[SevenNet-l3i5 (machine-learned potential)] EuNi2Ge2 [I4/mmm], -1.5% uniaxial strain along [110]: energy relative to the unstrained cell = 0.888 meV/atom, uniaxial stress, positive in tension = -1.120 GPa
[PET-OMat-S (machine-learned potential)] PbSe (lead selenide), free-standing 2D crystal, in-plane uniaxial ε = +1%, ⊥ shortest lattice translation, other dimensions kept constant: energy relative to the unstrained cell = 0.712 meV/atom, uniaxial stress, positive in tension = 0.471 N/m
[MACE-MPA-0 (machine-learned potential)] InGaAl2O6 [R3], -1.5% uniaxial strain parallel to [11-20]: energy relative to the unstrained cell = 1.949 meV/atom, uniaxial stress, positive in tension = -4.171 GPa
[GFN1-xTB (tight binding)] ordered Sn0.2Si0.8 [R3m], +2.4% biaxial strain in (0001), no Poisson relaxation: energy relative to the unstrained cell = 13.24 meV/atom, mean in-plane stress, positive in tension = 3.442 GPa
[EAM (force field)] ordered W0.5Mo0.5 [Cmmm], (010) plane strained biaxially by +1%: energy relative to the unstrained cell = 4.919 meV/atom, mean in-plane stress, positive in tension = 4.879 GPa
[MACE-MPA-0 (machine-learned potential)] Fe2PtNi2 [Cm], +3% biaxial strain in (001), no Poisson relaxation: energy relative to the unstrained cell = 26.70 meV/atom, mean in-plane stress, positive in tension = 10.65 GPa
[GGA-PBEsol] Ag2ZnC4N4S4 [C2/c], -0.75% uniaxial strain parallel to [100]: energy relative to the unstrained cell = 0.121 meV/atom, uniaxial stress, positive in tension = -0.205 GPa
[MACE-MPA-0 (machine-learned potential)] ScInGa2Al2N6 [Cm], +1% biaxial strain in (100), no Poisson relaxation: energy relative to the unstrained cell = 2.625 meV/atom, mean in-plane stress, positive in tension = 3.292 GPa
[PET-OMat-S (machine-learned potential)] ordered Ta0.5Nb0.5N [Imm2], (001) plane strained biaxially by +1.6%: energy relative to the unstrained cell = 12.66 meV/atom, mean in-plane stress, positive in tension = 11.16 GPa
[MACE-MPA-0 (machine-learned potential)] Ba2ZrSnO6 [P4/mmm], -1% uniaxial strain parallel to [110]: energy relative to the unstrained cell = 1.067 meV/atom, uniaxial stress, positive in tension = -2.315 GPa
[PET-OMAD-S (machine-learned potential)] CuPt-ordered InP0.5As0.5, (10-10) plane strained biaxially by +3%: energy relative to the unstrained cell = 15.53 meV/atom, mean in-plane stress, positive in tension = 3.005 GPa
[SCAN] ordered Cd0.5Zn0.5O [P3m1], (0001) plane strained biaxially by -1.5%: energy relative to the unstrained cell = 3.372 meV/atom, mean in-plane stress, positive in tension = -2.487 GPa
[GGA-PBEsol] ordered Sc0.5Al0.5N [R3m], (10-10) plane strained biaxially by +0.75%: energy relative to the unstrained cell = 1.218 meV/atom, mean in-plane stress, positive in tension = 2.229 GPa
[LDA] GeP (germanium phosphide), free-standing 2D crystal, in-plane ε_xx = ε_yy = +0.75%: energy relative to the unstrained cell = 1.094 meV/atom, mean in-plane stress, positive in tension = 0.743 N/m
[LDA] MgCdHg3ZnTe6 [P1], uniaxial [010] strain of +3.6%, laterally clamped: energy relative to the unstrained cell = 8.254 meV/atom, uniaxial stress, positive in tension = 2.271 GPa
[PET-OMat-S (machine-learned potential)] β-silicon carbide, +4.5% biaxial strain in (001), no Poisson relaxation: energy relative to the unstrained cell = 59.82 meV/atom, mean in-plane stress, positive in tension = 18.54 GPa
[PET-OMAD-S (machine-learned potential)] LaSO [Cmce], -0.75% biaxial strain in the (001) plane: energy relative to the unstrained cell = 0.931 meV/atom, mean in-plane stress, positive in tension = -1.006 GPa
[SevenNet-0 (machine-learned potential)] Ca2MgZn3O6 [R3], -3% biaxial strain in (0001), no Poisson relaxation: energy relative to the unstrained cell = 17.55 meV/atom, mean in-plane stress, positive in tension = -7.021 GPa
[MACE-MPA-0 (machine-learned potential)] Mn3Fe3GaGe [P4mm], (001) plane strained biaxially by +1.5%: energy relative to the unstrained cell = 1.277 meV/atom, mean in-plane stress, positive in tension = 1.029 GPa
[PET-OMat-S (machine-learned potential)] Zr2Ni [I4/mcm], (001) plane strained biaxially by -1.2%: energy relative to the unstrained cell = 2.795 meV/atom, mean in-plane stress, positive in tension = -2.024 GPa
[PBE+D3(BJ)] Sb2Te3 (antimony telluride) [Pnma], +3% biaxial strain in (100), no Poisson relaxation: energy relative to the unstrained cell = 13.62 meV/atom, mean in-plane stress, positive in tension = 2.112 GPa
[GGA-PBEsol] Al2NP [R3m], -1% uniaxial strain along [1-100]: energy relative to the unstrained cell = 0.614 meV/atom, uniaxial stress, positive in tension = -1.427 GPa
[SevenNet-0 (machine-learned potential)] R-niobium pentoxide [C2/m], (001) plane strained biaxially by +2%: energy relative to the unstrained cell = 12.77 meV/atom, mean in-plane stress, positive in tension = 6.946 GPa
[PET-OMat-S (machine-learned potential)] Ag12Sn3Sb [Pmm2], +1.6% uniaxial strain along [001]: energy relative to the unstrained cell = 0.731 meV/atom, uniaxial stress, positive in tension = 0.702 GPa
[SCAN] NbMoSn2S8 [Pmm2], (010) plane strained biaxially by +2.25% (remark: doubtful: it includes the strain energy of another functional's geometry): energy relative to the unstrained cell = 4.391 meV/atom
[GFN1-xTB (tight binding)] TiS3 (titanium trisulfide) [P21/m], (001) plane strained biaxially by -0.75% (remark: doubtful): energy relative to the unstrained cell = 0.901 meV/atom, mean in-plane stress, positive in tension = -1.216 GPa
[PET-OMat-S (machine-learned potential)] Ni3Fe [R-3m], (0001) plane strained biaxially by +1.5%: energy relative to the unstrained cell = 5.888 meV/atom, mean in-plane stress, positive in tension = 5.502 GPa
[MEAM (force field)] PtFe [R-3m], (0001) plane strained biaxially by -3% (remark: not the ground state): energy relative to the unstrained cell = 31.14 meV/atom, mean in-plane stress, positive in tension = -13.08 GPa
[SevenNet-l3i5 (machine-learned potential)] HfSnGe2O8 [Cmm2], +2.4% biaxial strain in (010), no Poisson relaxation: energy relative to the unstrained cell = 20.73 meV/atom, mean in-plane stress, positive in tension = 11.62 GPa
[PET-OMat-S (machine-learned potential)] HfTiS2Se2, sheet, +1.5% biaxial strain in its plane: energy relative to the unstrained cell = 4.224 meV/atom, mean in-plane stress, positive in tension = 1.181 N/m
[PET-OMAD-S+D3(BJ) (machine-learned potential)] Ba3AlAs3 [Cmce], +4.5% biaxial strain in the (001) plane: energy relative to the unstrained cell = 30.89 meV/atom, mean in-plane stress, positive in tension = 3.257 GPa
[PET-OMat-S (machine-learned potential)] HfZrTi2O8 [Pmmm], (001) plane strained biaxially by +1%: energy relative to the unstrained cell = 3.885 meV/atom, mean in-plane stress, positive in tension = 5.133 GPa